With PBEsol on r2SCAN geometries, we obtain for an additional phosphorus atom in the amorphous TiB$_{2}$ matrix (relaxation started from the biggest holes in the network, averaged over sites) (remark: the same calculation in r2SCAN missed its lab check; a learned potential made the glass; the glass settled further at some sites; an estimate, as the glass settled further at some sites; single hops understate the barrier to diffusion) a solution energy at the easiest hop's saddle (against bulk P) of 1.47 eV. Calculations on an additional gold atom in the amorphous Ta$_{2}$N matrix (relaxation started from the biggest holes in the network, averaged over sites) with PBEsol on r2SCAN geometries (remark: the same calculation in r2SCAN missed its lab check; a learned potential made the glass; other atoms move most in some hops; an estimate, as the glass settled further at some sites; some hops don't start from their lowest state; single hops understate the barrier to diffusion) yield a solution energy at the easiest hop's saddle (against bulk Au) of 2.18 eV. Calculations on an additional antimony atom in the amorphous Ta$_{50}$Si$_{20}$N$_{30}$ matrix (relaxation started from the biggest holes in the network, averaged over sites) with DFT (r2SCAN) (remark: this method missed its lab check; a learned potential made the glass; an estimate, as the glass settled further at some sites; other atoms move most in some hops; single hops understate the barrier to diffusion) yield a solution energy at the easiest hop's saddle (against bulk Sb) of 3.76 eV.